{"formula": "ordered In0.25Ga0.75TlSe2", "sg": "#156", "xc": "HSE06+D3", "crystal density [g cm⁻³]": 6.438, "mean NN distance [angstrom]": 2.600, "a-axis lattice constant [angstrom]": 3.963, "lattice parameter c [angstrom]": 33.63, "average Tl-site bond length (4 nearest neighbors) [angstrom]": 2.670}
{"formula": "In6P2AsSb3", "sg": "P3m1", "xc": "DFT-r2SCAN", "crystal density [g cm⁻³]": 5.346, "mean NN distance [angstrom]": 2.668, "a-axis lattice constant [angstrom]": 4.420, "lattice parameter c [angstrom]": 21.86, "average In-site bond length (4 nearest neighbors) [angstrom]": 2.719}
{"formula": "IrCu6", "sg": "#69", "xc": "DFT-r2SCAN", "crystal density [g cm⁻³]": 11.16, "mean NN distance [angstrom]": 2.464, "a-axis lattice constant [angstrom]": 2.679, "b lattice parameter [angstrom]": 4.321, "lattice parameter c [angstrom]": 29.50, "average Ir-site bond length (14 nearest neighbors) [angstrom]": 2.741}
{"formula": "ordered CsCaP0.5As0.5", "sg": "#99", "xc": "DFT-HSE06", "crystal density [g cm⁻³]": 3.452, "mean NN distance [angstrom]": 3.195, "a-axis lattice constant [angstrom]": 5.143, "lattice parameter c [angstrom]": 8.215, "average Ca-site bond length (4 nearest neighbors) [angstrom]": 2.945}
{"formula": "KCoC4O4", "sg": "#82", "xc": "DFT-r2SCAN", "crystal density [g cm⁻³]": 2.101, "mean NN distance [angstrom]": 1.386, "a-axis lattice constant [angstrom]": 8.156, "lattice parameter c [angstrom]": 4.992, "average K-site bond length (4 nearest neighbors) [angstrom]": 2.772}
{"formula": "Y2CoAuO6", "sg": "#148", "xc": "DFT-r2SCAN", "crystal density [g cm⁻³]": 7.432, "mean NN distance [angstrom]": 2.001, "a-axis lattice constant [angstrom]": 5.659, "lattice parameter c [angstrom]": 12.80, "average Au-site bond length (6 nearest neighbors) [angstrom]": 2.197}
{"formula": "CdMnS2", "sg": "#160", "xc": "DFT-r2SCAN", "remark": "not the ground state", "crystal density [g cm⁻³]": 4.038, "mean NN distance [angstrom]": 2.455, "a-axis lattice constant [angstrom]": 4.074, "lattice parameter c [angstrom]": 19.87, "average S-site bond length (4 nearest neighbors) [angstrom]": 2.493}
{"formula": "AgNCO", "sg": "#2", "xc": "r2SCAN+D3(BJ)", "crystal density [g cm⁻³]": 4.215, "mean NN distance [angstrom]": 1.439, "a-axis lattice constant [angstrom]": 5.685, "b lattice parameter [angstrom]": 6.523, "lattice parameter c [angstrom]": 6.550}
{"formula": "SbF4", "sg": "P1", "xc": "r2SCAN+D3(BJ)", "crystal density [g cm⁻³]": 4.534, "mean NN distance [angstrom]": 1.900, "a-axis lattice constant [angstrom]": 4.696, "b lattice parameter [angstrom]": 4.778, "lattice parameter c [angstrom]": 6.973, "average distance from the Sb site to its first coordination shell [angstrom]": 1.937}
{"formula": "Sc5Ni", "sg": "#194", "xc": "DFT-PBEsol", "crystal density [g cm⁻³]": 3.692, "mean NN distance [angstrom]": 2.713, "a-axis lattice constant [angstrom]": 6.078, "lattice parameter c [angstrom]": 7.972, "average distance from the Sc site to its first coordination shell [angstrom]": 3.228}
{"formula": "Sc4Li4Te7Se", "sg": "R3m", "xc": "DFT-PBEsol", "crystal density [g cm⁻³]": 4.831, "mean NN distance [angstrom]": 2.862, "a-axis lattice constant [angstrom]": 8.083, "lattice parameter c [angstrom]": 21.50, "average Li-site bond length (6 nearest neighbors) [angstrom]": 3.015}
{"formula": "ZrW2S8", "sg": "P-3m1", "xc": "rev-vdW-DF2", "crystal density [g cm⁻³]": 4.272, "mean NN distance [angstrom]": 2.218, "a-axis lattice constant [angstrom]": 7.252, "lattice parameter c [angstrom]": 6.105, "average Zr-site bond length (6 nearest neighbors) [angstrom]": 2.532}
{"formula": "Hf2ZrSnS8", "sg": "P2/m", "xc": "r2SCAN+D3(BJ)", "crystal density [g cm⁻³]": 5.021, "mean NN distance [angstrom]": 2.543}
{"formula": "Se", "sg": "#20", "xc": "rev-vdW-DF2", "crystal density [g cm⁻³]": 4.623, "mean NN distance [angstrom]": 2.306, "a-axis lattice constant [angstrom]": 5.395, "b lattice parameter [angstrom]": 8.903, "lattice parameter c [angstrom]": 4.725, "average distance from the Se site to its first coordination shell [angstrom]": 2.306, "observed": "Se (hexagonal-rhombohedral (grey, metallic), P3121): density 4.82 g/cm³"}
{"formula": "W4NbMo5", "sg": "P4/mmm", "xc": "DFT-r2SCAN", "crystal density [g cm⁻³]": 13.57, "mean NN distance [angstrom]": 2.740, "a-axis lattice constant [angstrom]": 3.175, "lattice parameter c [angstrom]": 15.88, "average W-site bond length (8 nearest neighbors) [angstrom]": 2.742}
{"formula": "Mg4BC", "sg": "#164", "case": "P-3m1 order with 0% unlike pairs", "xc": "DFT-r2SCAN", "crystal density [g cm⁻³]": 2.226, "mean NN distance [angstrom]": 2.398, "a-axis lattice constant [angstrom]": 3.005, "lattice parameter c [angstrom]": 22.89}
{"formula": "YPt2Ge2", "sg": "P4/nmm", "xc": "DFT-PBEsol", "crystal density [g cm⁻³]": 11.44, "mean NN distance [angstrom]": 2.602, "a-axis lattice constant [angstrom]": 4.219, "lattice parameter c [angstrom]": 10.19, "average Y-site bond length (16 nearest neighbors) [angstrom]": 3.261}
{"formula": "Ge7S5SeTe", "sg": "R3m", "xc": "DFT-r2SCAN", "crystal density [g cm⁻³]": 4.623, "mean NN distance [angstrom]": 2.568, "a-axis lattice constant [angstrom]": 3.840, "lattice parameter c [angstrom]": 73.87, "average Ge-site bond length (6 nearest neighbors) [angstrom]": 2.855}
{"formula": "MgNiSn2O6", "sg": "#146", "xc": "DFT-r2SCAN", "crystal density [g cm⁻³]": 6.180, "mean NN distance [angstrom]": 2.037, "a-axis lattice constant [angstrom]": 5.255, "lattice parameter c [angstrom]": 14.04, "average Ni-site bond length (6 nearest neighbors) [angstrom]": 2.106}
{"formula": "Sr2Au3AlSi4", "sg": "#115", "xc": "DFT-r2SCAN", "crystal density [g cm⁻³]": 7.598, "mean NN distance [angstrom]": 2.694, "a-axis lattice constant [angstrom]": 4.289, "lattice parameter c [angstrom]": 10.76, "average distance from the Si site to its first coordination shell [angstrom]": 2.572}
{"formula": "LaGdH2I4", "sg": "#12", "xc": "rVV10", "crystal density [g cm⁻³]": 5.810, "mean NN distance [angstrom]": 2.768, "a-axis lattice constant [angstrom]": 31.71, "b lattice parameter [angstrom]": 4.148, "lattice parameter c [angstrom]": 7.191, "lattice parameter β (conventional cell) [deg]": 103.1}
{"formula": "CaIrCoSi2", "sg": "#5", "xc": "DFT-r2SCAN", "crystal density [g cm⁻³]": 7.293, "mean NN distance [angstrom]": 2.446, "a-axis lattice constant [angstrom]": 5.655, "b lattice parameter [angstrom]": 16.89, "lattice parameter c [angstrom]": 5.715, "lattice parameter β (conventional cell) [deg]": 119.6}
{"formula": "NiV2S6", "sg": "#12", "xc": "r2SCAN+D3(BJ)", "crystal density [g cm⁻³]": 3.923, "mean NN distance [angstrom]": 2.271, "a-axis lattice constant [angstrom]": 12.46, "b lattice parameter [angstrom]": 3.230, "lattice parameter c [angstrom]": 7.715, "lattice parameter β (conventional cell) [deg]": 105.7}
{"formula": "Co3Ni3Sn2", "sg": "Pm", "xc": "DFT-PBEsol", "crystal density [g cm⁻³]": 9.857, "mean NN distance [angstrom]": 2.494, "a-axis lattice constant [angstrom]": 4.513, "b lattice parameter [angstrom]": 4.197, "lattice parameter c [angstrom]": 5.250, "lattice parameter β (conventional cell) [deg]": 90.09}